First-principles data

Within SevenNet-l3i5 (machine-learned potential), Au₂Fe₇AlZr₂ in Pm, no. 6 (distant pair) is found to have an interaction energy of the pair (negative for attraction) of -0.152 eV.

Pd4Al7Co in Fd-3m (far pair) was studied in EAM (force field), where its interaction energy of the pair (negative for attraction) equals 0.009 eV.

Within r²SCAN, Ni5SbGe2S8 in P-42m (middle pair) (remark: doubtful) is found to have an interaction energy of the pair (negative for attraction) of -0.113 eV.

Within GGA-PBEsol, Zn₃Hg₆TeS₅Se₃ in P1, no. 1 (near configuration) (remark: doubtful: the reference from which the result counts may be unsound) is found to have an interaction energy of the pair (negative for attraction) of -0.128 eV.

La3Ni3Au3Sn5Sb in P1 (close pair) was studied in r²SCAN (remark: doubtful: the reference from which the result counts may be unsound), where its interaction energy of the pair (negative for attraction) equals 0.025 eV.

Ti₃Hf₃TeS₅Se₆ in P31m, no. 157 (near configuration) was studied in r²SCAN (remark: doubtful: it includes the strain energy of another functional's geometry), where its interaction energy of the pair (negative for attraction) equals 0.013 eV.

Within GGA-PBEsol, Sr6Au9Ag3Al10Cd2 in P2 (close pair) (remark: doubtful) is found to have an interaction energy of the pair (negative for attraction) of 0.072 eV.

Ta₇GeCo₄ in Cm, no. 8 (middle one of the dopant pairs) was studied in MACE-MPA-0 (machine-learned potential), where its interaction energy of the pair (negative for attraction) equals -0.240 eV.

Within vdW-DF-cx, Sr3V2AsO7 in Cm (far pair) (remark: doubtful: it includes the strain energy of another functional's geometry) is found to have an interaction energy of the pair (negative for attraction) of 0.149 eV.

Within GGA-PBEsol, W₁₃TaTi₄ in Cm, no. 8 (middle one of the dopant pairs) (remark: doubtful: the reference from which the result counts may be unsound) is found to have an interaction energy of the pair (negative for attraction) of 0.033 eV.

Ga₂Au₂YBa₇ in I4/mmm, no. 139 (near configuration) was studied in r²SCAN (remark: doubtful), where its interaction energy of the pair (negative for attraction) equals 0.079 eV.

Sn₂Zn₂Cu₄CSe₇ in Cm, no. 8 (distant pair) was studied in GGA-PBEsol (remark: doubtful), where its interaction energy of the pair (negative for attraction) equals -0.102 eV.